DFT results

stannite Cu2ZnSnS4, neutral missing S atom, 32-atom supercell / PBE / average outward displacement of the defect's nearest neighbors: 0.319 Å / max. displacement of host atoms: 0.717 Å
AlGaN2 (P3m1), neutral Ga-on-Al antisite, 36-atom cell / PBE / average outward displacement of the defect's nearest neighbors: 0.054 Å / max. displacement of host atoms: 0.061 Å
zinc-blende GaAs (F-43m), neutral Ga vacancy, 54-atom cell / PBEsol / average outward displacement of the defect's nearest neighbors: -0.262 Å / max. displacement of host atoms: 0.262 Å
In2GaAs2Sb (No. 156), neutral missing As atom (next to 1 Ga and 3 In), 24-atom supercell / PBEsol / average outward displacement of the defect's nearest neighbors: -0.302 Å / max. displacement of host atoms: 0.436 Å
AgSbBr4 (No. 10), neutral missing Ag atom, 24-atom supercell / PBE+D3(BJ) / average outward displacement of the defect's nearest neighbors: 0.004 Å / max. displacement of host atoms: 0.177 Å
ordered Si0.125Ge0.875 (No. 8), neutral Ge-on-Si antisite, 32-atom supercell / PBE / average outward displacement of the defect's nearest neighbors: 0.039 Å / max. displacement of host atoms: 0.049 Å
HfSnGe2O8 (I-4), neutral Sn-on-Ge antisite (site 1 of 2), 24-atom cell / PBE / average outward displacement of the defect's nearest neighbors: 0.173 Å / max. displacement of host atoms: 0.180 Å
δ3-MoN, neutral missing Mo atom (site 1 of 2), 32-atom supercell / PBEsol / average outward displacement of the defect's nearest neighbors: -0.002 Å / max. displacement of host atoms: 0.129 Å
ordered Cd0.4Zn0.6S (No. 8), neutral missing Zn atom (site 3 of 3), 30-atom supercell / PBEsol / average outward displacement of the defect's nearest neighbors: -0.035 Å / max. displacement of host atoms: 0.262 Å
ordered TiGe0.5Si1.5 (No. 21), neutral missing Ti atom (site 3 of 3), 24-atom supercell / PBEsol / average outward displacement of the defect's nearest neighbors: -0.052 Å / max. displacement of host atoms: 0.139 Å
Zr2Ga (No. 140), neutral missing Ga atom, 24-atom supercell / PBE / average outward displacement of the defect's nearest neighbors: -0.004 Å / max. displacement of host atoms: 0.044 Å
MgRuSn4 (No. 140), neutral missing Ru atom, 24-atom supercell / r2SCAN / average outward displacement of the defect's nearest neighbors: -0.020 Å / max. displacement of host atoms: 0.051 Å
ThAu2 (No. 191), neutral Au-on-Th antisite, 36-atom supercell / r2SCAN / average outward displacement of the defect's nearest neighbors: -0.020 Å / max. displacement of host atoms: 0.167 Å
Li4BaP2 (No. 141), neutral Li-on-P antisite, 28-atom supercell / PBEsol / average outward displacement of the defect's nearest neighbors: 0.177 Å / max. displacement of host atoms: 0.801 Å
TiNbCN (No. 2), neutral missing Ti atom, 32-atom supercell / r2SCAN / average outward displacement of the defect's nearest neighbors: 0.083 Å / max. displacement of host atoms: 0.164 Å
Mg2CdZn3O6 (No. 146), neutral missing Mg atom (site 2 of 2), 24-atom supercell / PBEsol / average outward displacement of the defect's nearest neighbors: 0.197 Å / max. displacement of host atoms: 0.217 Å
WGe2 (No. 139), neutral missing Ge atom, 27-atom supercell / PBE / average outward displacement of the defect's nearest neighbors: -0.037 Å / max. displacement of host atoms: 0.374 Å
ordered Zr0.5Ti0.5H (No. 47), neutral missing Ti atom, 32-atom supercell / PBEsol / average outward displacement of the defect's nearest neighbors: -0.151 Å / max. displacement of host atoms: 0.170 Å
ordered In0.2Ga0.8P (No. 8), neutral missing P atom (site 3 of 5), 30-atom supercell / PBEsol / average outward displacement of the defect's nearest neighbors: -0.209 Å / max. displacement of host atoms: 0.351 Å
ReAg2Cl6 (No. 148), neutral missing Re atom, 36-atom supercell / rev-vdW-DF2 / average outward displacement of the defect's nearest neighbors: 0.361 Å / max. displacement of host atoms: 1.182 Å
HfTiS2Se2 (No. 10), neutral missing Ti atom, 24-atom supercell / PBE+D3(BJ) / average outward displacement of the defect's nearest neighbors: 0.016 Å / max. displacement of host atoms: 0.101 Å
Mg2LaTe3F (P-6m2), neutral F vacancy, under +1.6% of biaxial strain in the (0001) plane (on the ordered crystal's own axes), 28-atom cell / PBEsol / average outward displacement of the defect's nearest neighbors: 0.104 Å / max. displacement of host atoms: 0.104 Å
Y2RhZn (P4/mmm), neutral Rh vacancy, 32-atom cell / PBE / average outward displacement of the defect's nearest neighbors: -0.003 Å / max. displacement of host atoms: 0.011 Å
ilmenite-type LiNbO3 (No. 148), neutral Nb-on-Li antisite, 40-atom supercell / PBE / average outward displacement of the defect's nearest neighbors: -0.095 Å / max. displacement of host atoms: 0.262 Å